The recoil ejection of F from the surface of Si(100)-(2×1), with one OH and one H on each dimer, and every OH on the same side of the row, then modified (OH replaced by F: 3.4 per nm²) (kick along the outward normal to the F atom, which has 1 F-Si bond to the surface and is outermost, 1.18 nm² cell at 0 K, one trajectory after a recoil of 6.816 eV) was studied in r2SCAN molecular dynamics, where its maximum restoring force on the F atom equals 3.90 eV/Å, its vertical distance risen by F at the point of strongest force equals 0.53 Å, its polar angle of the outgoing velocity as the F comes free equals 18 degrees, its in-plane kinetic energy of F on leaving the surface equals 0.08 eV, its slab kinetic energy at the moment of F escape equals 0.32 eV and its Δr_max of the slab atoms as the ejected F comes clear equals 0.44 Å.
The recoil ejection of F from the surface of initially clean TiN(100) with 2.8 F atoms added per nm² (single trajectory, topmost F bonded to 1 surface Ti atom and given 6.479 eV of kinetic energy along the outward normal, 0.71 nm² supercell, T = 0 K) was studied in r2SCAN molecular dynamics (remark: the fragment may still share charge with the slab where its flight was stopped), where its maximum restoring force on the F atom equals 3.23 eV/Å, its vertical distance risen by F at the point of strongest force equals 0.54 Å, its polar angle of the outgoing velocity as the F comes free equals 0 degrees, its in-plane kinetic energy of F on leaving the surface equals 0.00 eV, its slab kinetic energy at the moment of F escape equals 0.31 eV and its Δr_max of the slab atoms as the ejected F comes clear equals 0.15 Å.